Computed values

bare W(110), C atom (bonded to H and 2 C, and to 2 W of the surface) of intact adsorbed Ru(EtCp)2, coverage 0.88 per nm² / r2SCAN on r2SCAN+rVV10 geometries (remark: partly dissociated, with a bond stretched by over 18%) / C Bader charge (ground state): -0.40 e / QTAIM charge of C in the presence of the core hole, including the hole's charge: -1.16 e / screening electrons gained by the adsorbate with the core hole (Bader count, which overstates charge transfer): 0.81
Ru in P63/mmc, exchange of a solute Al atom with a neighboring Ru vacancy, 2.64 Å jump with fractional vector 0.33, 0.67, 0.5 / DFT (PBEsol) (remark: not checked against measurements) / activation barrier for the jump: 0.86 eV
2H-MoSe2:As (P63/mmc, [As] = 6.7×10²⁰ cm⁻³, 2.08% of Se sites), bulk layered crystal, periodic array of neutral dopants, at the undoped r2SCAN+rVV10 lattice, no spin-orbit coupling / HSE06 on r2SCAN+rVV10 geometries (remark: not checked against measurements) / energy of the VBM above the Fermi level for the undoped host at the same hole concentration, assuming rigid bands: 0.303 eV / rigid-band density of states at the Fermi level of the undoped host at the same hole concentration: 5e+21 per eV per cm³
mono-F-terminated Si(111), one F per top-layer Si, etch step (*Si)3Si• + CH2F2(g) → (*Si)3SiF + CH2F(g) (the dangling bond taking F from CH2F2), 1.15 nm² cell / HSE06-D3(BJ)//r2SCAN+rVV10 (remark: this method missed its lab check on barriers; its electronic state is in doubt; semilocal DFT tends to lower or remove radicals' barriers) / E_a from the adsorbed state: 0.91 eV / relative energy of the transition state, with the separated reactants as zero: 0.70 eV / reverse barrier from the adsorbed products: 1.18 eV / effective activation energy E_a,eff (largest uphill climb from any state to a later one, desorption included): 0.91 eV